DFT results

polar orthorhombic (Pca21) ZrO2 with Al on 12.5% of the cation sites and compensating vacancies on 3.12% of the O sites, clamped to the polar phase's (111) plane at 0% biaxial strain, in its own lowest orientation, one quasi-random Zr28Al4O62 cell; DFT-LDA (remark: not checked against measurements; the polar phase is strongly distorted; the best-oriented polar phase is strongly distorted); relative energy (polar Pca2_1 film = 0) 0.0 meV per formula unit